First-principles data

Within r2SCAN+rVV10 on rescaled rev-vdW-DF2 geometries, one O-for-Si substitution 3.1 Å deep in C54-type TiSi₂(111) with Si termination (unit cell with a < b < c, O leaves the site during geometry optimization) (remark: the same calculation in rev-vdW-DF2 missed its lab check on pure metals; the clean surface is partly reconstructed) is found to have a substitution energy (O taken from gaseous H2O minus H2, Si returned to solid Si) of 1.32 eV and a segregation energy (from the like site 4.4 Å deep, negative if this site is favored) of -0.30 eV.
Within RPBE on rescaled rev-vdW-DF2 geometries, one Hf-for-Si substitution 5.1 Å deep in PtSi(011) with Si termination (lattice parameters b < a < c) (remark: the same calculation in rev-vdW-DF2 missed its lab check on pure metals) is found to have a substitution energy (Hf taken from solid Hf, Si returned to solid Si) of 0.16 eV.
Within BEEF-vdW on rescaled rev-vdW-DF2 geometries, the Ru_Zr defect 4.6 Å beneath the Si-terminated (021) surface of ZrSi₂ (axes c < a < b) (remark: the same calculation in rev-vdW-DF2 missed its lab check on pure metals) is found to have a substitution energy (Ru taken from solid Ru, Zr returned to solid Zr) of 2.52 eV.
a single Zr_Al defect 2.3 Å beneath the Al-terminated (001) surface of θ-CuAl₂ was studied in BEEF-vdW on rescaled rev-vdW-DF2 geometries (remark: the same calculation in rev-vdW-DF2 missed its lab check on pure metals), where its substitution energy (Zr taken from solid Zr, Al returned to solid Al) equals -0.30 eV and its segregation energy (from the like site 4.7 Å deep, negative if this site is favored) equals 0.28 eV.
Within BEEF-vdW on rescaled rev-vdW-DF2 geometries, substitutional F on one Si site 2.5 Å below the Si-terminated (112) surface of tetragonal MoSi₂ (remark: the same calculation in rev-vdW-DF2 missed its lab check on pure metals) is found to have a substitution energy (F taken from gaseous HF minus ½ H2, Si returned to solid Si) of 3.37 eV and a segregation energy (from the like site 4.4 Å deep, negative if this site is favored) of -0.18 eV.
one oxygen atom incorporated on the nickel sublattice of NiSi at 1.6 Å below the Ni/Si-terminated (010) face (oxygen atom shifts off its nominal site on relaxing, crystal axes b < a < c) was studied in BEEF-vdW on rescaled rev-vdW-DF2 geometries (remark: the same calculation in rev-vdW-DF2 missed its lab check on pure metals), where its substitution energy (O taken from gaseous H2O minus H2, Ni returned to ferromagnetic solid Ni) equals 0.30 eV and its segregation energy (from the like site 5.0 Å deep, negative if this site is favored) equals -2.11 eV.
substitutional Ni at a site 4.2 Å below the Ru(0001) surface was studied in r2SCAN+rVV10 on rescaled rev-vdW-DF2 geometries (remark: the same calculation in rev-vdW-DF2 missed its lab check on pure metals), where its substitution energy (Ni taken from ferromagnetic solid Ni, Ru returned to solid Ru) equals 0.40 eV.
substitutional Al at the Ru site 4.3 Å below the surface of Al-terminated RuAl(100) was studied in r2SCAN+rVV10 on rescaled rev-vdW-DF2 geometries (remark: the same calculation in rev-vdW-DF2 missed its lab check on pure metals), where its substitution energy (Al taken from solid Al, Ru returned to solid Ru) equals 0.04 eV.
substitutional P on one Si site 4.4 Å below the Si-terminated (112) surface of tetragonal WSi₂ was studied in r2SCAN+rVV10 on rescaled rev-vdW-DF2 geometries (remark: the same calculation in rev-vdW-DF2 missed its lab check on pure metals), where its substitution energy (P taken from gaseous PH3 minus 3/2 H2, Si returned to solid Si) equals -0.06 eV.
P in place of one Ni atom 1.4 Å below the Al-terminated NiAl(100) surface was studied in RPBE on rescaled rev-vdW-DF2 geometries (remark: the same calculation in rev-vdW-DF2 missed its lab check on pure metals; the clean slab may be magnetic; metastable, as the impurity lies over 1 eV lower away from the site), where its substitution energy (P taken from gaseous PH3 minus 3/2 H2, Ni returned to ferromagnetic solid Ni) equals 1.84 eV.
Ge in place of one Ir atom 0.8 Å below the Si-terminated IrSi(011) surface (axes b < a < c, Ge relaxes off the site) was studied in RPBE on rescaled rev-vdW-DF2 geometries (remark: the same calculation in rev-vdW-DF2 missed its lab check on pure metals; metastable, as the impurity lies lower away from the site), where its substitution energy (Ge taken from solid Ge, Ir returned to solid Ir) equals 0.89 eV.
a single Ag_Ir defect on a site 0.7 Å under the stepped (211) surface of Ir was studied in RPBE on rescaled rev-vdW-DF2 geometries (remark: the same calculation in rev-vdW-DF2 missed its lab check on pure metals), where its substitution energy (Ag taken from solid Ag, Ir returned to solid Ir) equals 0.26 eV and its segregation energy (from the like site 4.6 Å deep, negative if this site is favored) equals -1.38 eV.
substitutional H at a site 4.4 Å below the W(110) surface (H sits at the side of the vacancy, whose formation is included) was studied in rev-vdW-DF2 (remark: this method missed its lab check on pure metals), where its substitution energy (H taken from gaseous ½ H2, W returned to solid W) equals 3.01 eV.
Ni in place of one Pd atom 4.5 Å below the Pd(111) surface was studied in BEEF-vdW on rescaled rev-vdW-DF2 geometries (remark: the same calculation in rev-vdW-DF2 missed its lab check on pure metals; magnetic, but relaxed without spin), where its substitution energy (Ni taken from ferromagnetic solid Ni, Pd returned to solid Pd) equals 0.18 eV.
substitutional Ge on the Ta site 3.7 Å below the N-terminated ε-TaN(101̄1) surface was studied in BEEF-vdW on rescaled rev-vdW-DF2 geometries (remark: the same calculation in rev-vdW-DF2 missed its lab check on pure metals; metastable, as a structure with a displaced host atom lies lower), where its substitution energy (Ge taken from solid Ge, Ta returned to solid Ta) equals 5.22 eV.
N in place of one Si atom 4.4 Å below the Co/Si-terminated CoSi(100) surface was studied in r2SCAN+rVV10 on rescaled rev-vdW-DF2 geometries (remark: the same calculation in rev-vdW-DF2 missed its lab check on pure metals; the slab may have a lower magnetic state; the clean slab may be magnetic), where its substitution energy (N taken from gaseous NH3 minus 3/2 H2, Si returned to solid Si) equals 4.79 eV.
one Cl-for-Sc substitution 4.8 Å deep in ScSi(010) with Sc termination (axes c < a < b, Cl relaxes off the site) was studied in BEEF-vdW on rescaled rev-vdW-DF2 geometries (remark: the same calculation in rev-vdW-DF2 missed its lab check on pure metals; metastable, as a structure with a displaced host atom lies over 1 eV lower), where its substitution energy (Cl taken from gaseous HCl minus ½ H2, Sc returned to solid Sc) equals 3.79 eV.
Within RPBE on rescaled rev-vdW-DF2 geometries, Cu in place of one Al atom 5.5 Å below the Al-terminated γ-TiAl(110) surface (indices of the four-atom cell) (remark: the same calculation in rev-vdW-DF2 missed its lab check on pure metals) is found to have a substitution energy (Cu taken from solid Cu, Al returned to solid Al) of 0.68 eV.
sodium in place of an tantalum atom in amorphous Cu₅₀Ta₅₀ (site-averaged) was studied in PBEsol on r2SCAN geometries (remark: not checked against measurements; a learned potential made the glass; only 2 sites gave a value), where its substitution energy (against bulk Na and bulk Ta) equals 2.66 eV.
Ge in place of one Cu atom 3.6 Å below the Cu(100) surface was studied in RPBE on rescaled rev-vdW-DF2 geometries (remark: the same calculation in rev-vdW-DF2 missed its lab check on pure metals), where its substitution energy (Ge taken from solid Ge, Cu returned to solid Cu) equals 0.01 eV and its segregation energy (from the like site 5.4 Å deep, negative if this site is favored) equals 0.01 eV.
Within r2SCAN+rVV10 on rescaled rev-vdW-DF2 geometries, As in place of one Al atom 4.3 Å below the Al/Rh-terminated RhAl(110) surface (remark: the same calculation in rev-vdW-DF2 missed its lab check on pure metals) is found to have a substitution energy (As taken from gaseous AsH3 minus 3/2 H2, Al returned to solid Al) of 2.17 eV.
Within RPBE on r2SCAN geometries, Ti on W's site in amorphous W4N (mean over sites) (remark: not checked against measurements; a learned potential made the glass) is found to have a substitution energy (against bulk Ti and bulk W) of -0.83 eV.
Within RPBE on r2SCAN geometries, Ru on Ta's site in amorphous TaC (mean over sites) (remark: not checked against measurements; a learned potential made the glass) is found to have a substitution energy (against bulk Ru and bulk Ta) of 1.57 eV.
Within RPBE on r2SCAN geometries, Re on Ta's site in amorphous Ta4N5 (mean over sites) (remark: not checked against measurements; a learned potential made the glass) is found to have a substitution energy (against bulk Re and bulk Ta) of 2.45 eV.